First-principles data

crystal & system & method & remark & result \\
\hline
vacuum-separated HfO$_{2}$ (100) slab containing 4 cation planes and constructed from the non-centrosymmetric orthorhombic structure (space group Pca2_1) & polar axis c, with 2 H2O taken up on each face per 25 Å² cell & HSE06 on r2SCAN+rVV10 geometries & this method missed its lab check; sensitive to the arrangement of H; the k-mesh can miss a band edge & ionisation energy (from the bulk band edge, mean of both faces) 6.62 eV \\
a free-standing (101) film of 8 cation layers cut from polar orthorhombic (Pca21) Hf0.5Zr0.5O2 & polar axis c, Hf and Zr in alternate planes, with 2 H2O taken up on each face and 1 × (H⁺ taken off on the positive face and H⁺ added on the negative face) per 37 Å² cell & one-shot HSE06 on r2SCAN+rVV10 orbitals and geometries & not checked against measurements; sensitive to the arrangement of H; the k-mesh can miss a band edge & ionisation energy (polarization's positive face) 7.45 eV; ionisation energy (polarization's negative face) 6.18 eV; electron affinity (polarization's positive face) 1.92 eV; electron affinity (polarization's negative face) 0.65 eV; calculated band gap (counting any surface states) 5.53 eV \\
a free-standing (001) film of 6 cation layers cut from tetragonal (P42/nmc) ZrO2 & indexed on a 3.6 × 3.6 × 5.2 Å cell, with 4 H2O taken up on each face per 26 Å² cell & HSE06 on r2SCAN+rVV10 geometries & this method missed its lab check; it may have no barrier to the lower form; some molecules are loosely bound and turn easily; sensitive to the arrangement of H; only metastable; the k-mesh can miss a band edge & ionisation energy (from the bulk band edge, mean of both faces) 8.26 eV \\
(0001) slab in vacuum with 6 cation layers cleaved from bulk wurtzite ZnO (space group P6_3mc) & bare, faces named by its polarization as cut & r2SCAN+rVV10 & not checked against measurements; the film left that phase as it relaxed, and what it became depends on the search; the k-mesh can miss a band edge & ionisation energy (polarization's positive face) 5.32 eV; ionisation energy (polarization's negative face) 5.32 eV; electron affinity (polarization's positive face) 3.77 eV; electron affinity (polarization's negative face) 3.77 eV; calculated band gap (counting any surface states) 1.55 eV \\
freestanding (101)-oriented tetragonal Hf$_{0.5}$Zr$_{0.5}$O$_{2}$ (P42/nmc) thin film with a thickness of 6 cation layers & indexed on a 3.6 × 3.6 × 5.2 Å cell, Hf and Zr in alternate planes, bare, doped with 1 Ti for Hf per 45 Å² cell, dopants in the middle layers & one-shot HSE06 on r2SCAN+rVV10 orbitals and geometries & not checked against measurements; the k-mesh can miss a band edge & ionisation energy (mean of both faces) 7.89 eV; electron affinity (mean of both faces) 2.66 eV; calculated band gap (counting any surface states) 5.23 eV \\
a free-standing (100) film of 6 cation layers cut from rutile (P42/mnm) TiO2 & 2×2 cell, with 8 H2O taken up on each face per 54 Å² cell & r2SCAN+rVV10 & the same calculation in HSE06 missed its lab check; some molecules are loosely bound and turn easily; sensitive to the arrangement of H; the k-mesh can miss a band edge & ionisation energy (from the bulk band edge, mean of both faces) 6.21 eV \\